{"formula": "indium fluoride (InF3)", "sg": "R-3c", "case": "(0001) in-plane biaxial strain of -0.75%", "xc": "DFT (PBEsol)", "density [g/cc]": 4.799, "nearest-neighbor distance averaged over all atoms [Å]": 2.084, "distance from indium to the closest atom in its first coordination shell [Å]": 2.084, "longest In bond length in the first coordination shell [Å]": 2.084, "strain perpendicular to the (0001) plane [%]": 0.485, "measured": "unstrained InF3 (hexagonal, R-3c): density 4.39 g/cm³ (298 K)"}
{"formula": "Ti2V3N5", "sg": "P-6m2", "xc": "SevenNet-l3i5 (machine-learned potential)", "remark": "without LO-TO splitting", "top zone-centre optical mode [1/cm]": 794}
{"formula": "LaAlO", "sg": "P4/nmm", "xc": "rSCAN", "electronic density of states near the Fermi level (within about 0.2 eV) [states/eV per atom]": 0.501}
{"formula": "In2Pb3S3Te3", "sg": "R3m", "xc": "r2SCAN+rVV10", "formation energy from the elements [eV atom⁻¹]": -0.49}
{"formula": "Ag2SiSeTe2", "sg": "Cmc21", "case": "+1.6% biaxial strain in the (100) plane", "xc": "PBE0", "calculated minimum direct band gap [eV]": 1.967}
{"formula": "MnFeCo2Ni4", "sg": "Pmm2", "xc": "revTPSS", "magnetic moment per atom [μB per atom]": 1.49}
{"formula": "LaBiTe", "sg": "P4/nmm", "xc": "PET-OMat-S (machine-learned potential)", "atomic volume [Å³/atom]": 33.1}
{"formula": "Co2Pd4Ni3", "sg": "C2/m", "xc": "EAM (force field)", "incompressibility [GPa]": 162}